{"formula": "Nb12Ga6BC5", "sg": "P-31m, no. 162", "xc": "SevenNet-l3i5 (machine-learned potential)", "transverse speed of sound in a polycrystal [km/s]": 2.995, "elastic Debye temperature [K]": 406.6}